Computed values

Within rVV10, SmYO2Br2 (Imma) (+1% (001) biaxial strain) is found to have a longest center-to-vertex distance in the Sm coordination polyhedron of 2.331 Å.